DFT results

At the HSE06+D3(BJ) level, orthorhombic C6H2I2N2O (P212121) shows a calculated band gap of 2.51 eV.
According to SevenNet-l3i5 (machine-learned potential), orthorhombic Cr2B3 (Cmcm) ([010] axis strained uniaxially by +1%) has an energy relative to the unstrained cell of 0.839 meV/atom and a uniaxial stress, positive in tension of 3.400 GPa.